- Lu-doped zinc-blende Al₀.₈₃Sc₀.₁₇N (16.7% of cations replaced), fully relaxed Al₃₂Sc₈Lu₈N₄₈ supercell, one special quasi-random structure: PBEsol (remark: not checked against measurements) a 4.571 Å
- polar orthorhombic (Pca21) ZrO2, (101) film at -2% biaxial strain: r2SCAN (remark: not checked against measurements) a 5.284 Å, b-axis lattice parameter 4.970 Å, unit-cell dimension along the c axis 5.093 Å
- wurtzite AlN with 8.33% Sc on the cation sublattice, (0001) film, -2% epitaxial strain, one Al₄₄Sc₄N₄₈ SQS supercell: r2SCAN (remark: not checked against measurements) a 3.082 Å, unit-cell dimension along the c axis 5.062 Å
- polar orthorhombic (Pca21) Hf₀.₅Zr₀.₅O₂ with Ga on 12.5% of the cation sites and compensating vacancies on 3.12% of the O sites, (111) film, 0% epitaxial strain, one Hf₁₄Zr₁₄Ga₄O₆₂ SQS supercell: r2SCAN+rVV10 (remark: not checked against measurements) a 5.245 Å, b-axis lattice parameter 5.003 Å, unit-cell dimension along the c axis 5.083 Å
- polar orthorhombic (Pca21) ZrO₂ with Mg on 3.12% of the cation sites and compensating vacancies on 1.56% of the O sites, fully relaxed Zr₃₁MgO₆₃ supercell, one special quasi-random structure: PBEsol (remark: not checked against measurements) a 5.248 Å, b-axis lattice parameter 5.049 Å, unit-cell dimension along the c axis 5.082 Å
- rhombohedral intermetallic HgIn (R3̄m): r2SCAN a (hexagonal axes) 3.730 Å, c (hexagonal axes) 12.868 Å
- perovskite SrTiO3 with 4 La for Sr and 4 Sc for Ti in 8 formula units, one quasi-random cell, stress-free, space group P1, pseudocubic axes a ≤ b ≤ c: r2SCAN+rVV10 (remark: not checked against measurements) lattice constant a 3.969 Å, unit cell parameter b 3.970 Å, length of lattice vector c 3.984 Å, volume per f.u. 62.78 Å³, mean angle subtended at a shared anion by adjacent octahedral cations 158.0 °, maximum deviation from 90° of the angles between lattice vectors 0.2 °
- zb-Al₀.₇₅Sc₀.₂₅N:O (6.25% of anion sites) with compensating cation vacancies (2.08% of cation sites), fully relaxed Al₃₅Sc₁₂N₄₅O₃ supercell, one special quasi-random structure: r2SCAN+rVV10 (remark: not checked against measurements) a 4.488 Å
- layered hexagonal GaN doped with 25 cat% Sc, held flat, fully relaxed Ga₃₆Sc₁₂N₄₈ supercell, one special quasi-random structure: LDA a 3.388 Å, unit-cell dimension along the c axis 4.524 Å
- wurtzite Al₀.₈₃Sc₀.₁₇N with 8.33% Y on the cation sublattice, fully relaxed Al₃₆Sc₈Y₄N₄₈ supercell, one special quasi-random structure: HSE06 (remark: not checked against measurements) a 3.247 Å, unit-cell dimension along the c axis 5.028 Å
- polar orthorhombic (Pca21) HfO₂ with Ba on 9.38% of the cation sites and compensating vacancies on 4.69% of the O sites, fully relaxed Hf₂₉Ba₃O₆₁ supercell, one special quasi-random structure: HSE06 (remark: not checked against measurements; a more distorted form of the stress-free polar phase is lower) a 5.299 Å, b-axis lattice parameter 5.076 Å, unit-cell dimension along the c axis 5.158 Å
- periodic (001) heterostructure of alternating SrTiO₃ and BaZrO₃ perovskite layers, 3 and 1 cation planes in turn, stress-free, space group Pc, pseudocubic axes a ≤ b: r2SCAN+rVV10 (remark: not checked against measurements) lattice constant a 3.988 Å, unit cell parameter b 3.988 Å, length of lattice vector c 3.970 Å, volume per f.u. 63.13 Å³, mean angle subtended at a shared anion by adjacent octahedral cations 169.1 °, maximum deviation from 90° of the angles between lattice vectors 0.2 °
- wurtzite GaN with Ca on 8.33% of the cation sites and Hf on 8.33% of the cation sites, (0001) film at 0% biaxial strain, one quasi-random Ga40Ca4Hf4N48 cell: r2SCAN (remark: not checked against measurements) a 3.270 Å, unit-cell dimension along the c axis 5.236 Å
- wurtzite GaN with 8.33% In on the cation sublattice, fully relaxed Ga₄₄In₄N₄₈ supercell, one special quasi-random structure: r2SCAN (remark: not checked against measurements) a 3.214 Å, unit-cell dimension along the c axis 5.229 Å
- TiO₂ in the rutile structure with In on 4 of the Ti sites and vacancies on 2 of the O sites in 8 formula units, lowest arrangement found, stress-free, space group Imma, the ideal rutile cell's axes a ≤ b: r2SCAN+rVV10 (remark: not checked against measurements; the rutile cell is probably only metastable) lattice constant a 4.726 Å, unit cell parameter b 4.726 Å, length of lattice vector c 3.190 Å, volume per f.u. 35.48 Å³, maximum deviation from 90° of the angles between lattice vectors 5.1 °
- BaSnO₃ (perovskite), (110) film at -2% biaxial strain, space group Imma, pseudocubic axes a ≤ b: LDA (remark: not checked against measurements; functionals give different space groups) lattice constant a 4.077 Å, unit cell parameter b 4.077 Å, length of lattice vector c 4.003 Å, volume per f.u. 66.50 Å³, mean angle subtended at a shared anion by adjacent octahedral cations 171.9 °, maximum deviation from 90° of the angles between lattice vectors 2.0 °
- Al6Re (Cmcm): RPBE lattice constant a 7.6765 Å, unit-cell parameter b 6.6604 Å, length of lattice vector c 9.1184 Å
- CaTiO₃ (perovskite), space group Pnma, zero stress, pseudocubic axes with a ≤ b ≤ c: PBEsol (remark: its symmetry isn't settled) lattice constant a 3.795 Å, unit cell parameter b 3.808 Å, length of lattice vector c 3.808 Å, volume per f.u. 55.03 Å³
- ZrO₂ in the polar orthorhombic Pca2_1 structure with Gd replacing 6.25% and Ti replacing 3.12% of the cations, charge-balanced by vacancies on 1.56% of the O sites, fully relaxed Zr₂₉Gd₂TiO₆₃ supercell, one special quasi-random structure: LDA (remark: not checked against measurements) a 5.210 Å, b-axis lattice parameter 5.042 Å, unit-cell dimension along the c axis 5.060 Å
- polar orthorhombic (Pca21) ZrO2 with Mg on 3.12% of the cation sites and compensating vacancies on 1.56% of the O sites, (111) film at 0% biaxial strain, one quasi-random Zr31MgO63 cell: r2SCAN (remark: not checked against measurements) a 5.280 Å, b-axis lattice parameter 5.075 Å, unit-cell dimension along the c axis 5.105 Å
- layered hexagonal ZnO doped with 8.33 cat% Ca, held flat, fully relaxed Zn₄₄Ca₄O₄₈ supercell, one special quasi-random structure: r2SCAN+rVV10 (remark: not checked against measurements) a 3.454 Å, unit-cell dimension along the c axis 4.475 Å
- GaN in the flat-layer P6_3/mmc-type hexagonal structure (planarity imposed), with Ca on 4.17% and Hf on 4.17% of cation sites, fully relaxed Ga₄₄Ca₂Hf₂N₄₈ supercell, one special quasi-random structure: r2SCAN (remark: not checked against measurements) a 3.351 Å, unit-cell dimension along the c axis 4.728 Å
- NaCl-type AlN with 25% Zn and 8.33% W substitution on the cation sublattice, fully relaxed Al₃₂Zn₁₂W₄N₄₈ supercell, one special quasi-random structure: r2SCAN+rVV10 (remark: not checked against measurements) a 4.147 Å
- wurtzite AlN co-doped with Ga (8.33% of cation sites) and Lu (8.33% of cation sites), fully relaxed Al₄₀Ga₄Lu₄N₄₈ supercell, one special quasi-random structure: PBEsol (remark: not checked against measurements) a 3.167 Å, unit-cell dimension along the c axis 5.047 Å
- wurtzite AlN with La on 8.33% of the cation sites, with the dopants confined to every second basal plane, stress-free, Al44La4N48 cell: HSE06 (remark: not checked against measurements) a 3.176 Å, unit-cell dimension along the c axis 5.086 Å
- layered hexagonal (held flat) ZnO with uncompensated vacancies on 2.08% of the O sites, Zn₄₈O₄₇ supercell, cell shape and volume relaxed to zero stress: LDA (remark: not checked against measurements) a 3.359 Å, unit-cell dimension along the c axis 4.427 Å
- polar orthorhombic (Pca21) HfO₂ with Ca on 3.12% of the cation sites and compensating vacancies on 1.56% of the O sites, (111) film, +3% epitaxial strain, one Hf₃₁CaO₆₃ SQS supercell: LDA (remark: not checked against measurements) a 5.243 Å, b-axis lattice parameter 5.046 Å, unit-cell dimension along the c axis 5.060 Å
- rock salt Al0.75Sc0.25N with Zn on 8.33% of the cation sites and Si on 8.33% of the cation sites, stress-free, one quasi-random Al28Sc12Si4Zn4N48 cell: r2SCAN (remark: not checked against measurements) a 4.186 Å
- zinc blende AlN, unstrained: PBEsol a 4.377 Å
- cubic intermetallic La₄Rh₃ (I4̄3d): r2SCAN lattice constant a 8.992 Å; vs experimental value: a = 8.922 Å (anti-Th3P4 type, 41.5 to 42.5 at% Rh, X-ray diffraction)
- wurtzite Al0.67Sc0.33N with Ga on 8.33% of the cation sites, (0001) film at -1% biaxial strain, one quasi-random Al28Sc16Ga4N48 cell: r2SCAN (remark: not checked against measurements) a 3.236 Å, unit-cell dimension along the c axis 5.097 Å
- anatase TiO2 with 1 Ba for Ti and 1 O vacancy in 16 formula units, lowest arrangement found, stress-free, space group Pm, the ideal anatase cell's axes a ≤ b: LDA (remark: not checked against measurements; the anatase cell is partly reconstructed) lattice constant a 3.742 Å, unit cell parameter b 3.775 Å, length of lattice vector c 9.602 Å, volume per f.u. 33.89 Å³, maximum deviation from 90° of the angles between lattice vectors 1.9 °